{"compound": "alpha-cristobalite SiO₂ (101) surface carrying 4.9 × 10¹⁴ single silanols/cm²", "system": "band of the O-H stretch of OH bonded to Zr (the 2nd highest in wavenumber of 3 such; one mode per cell) at the reacting site before the step Zr-O-H* + HfCl4 → Zr-O-HfCl3* + HCl (earlier: ZrCl4 binds at O-H and loses Cl as HCl, then H2O replaces the grafted group's Cl with OH, releasing HCl (three times)), in-plane cell area of 1.6 nm²", "method": "r2SCAN+rVV10", "remark": "not checked against measurements", "IR intensity per cell with the field normal to the surface [km/mol]": 0.2}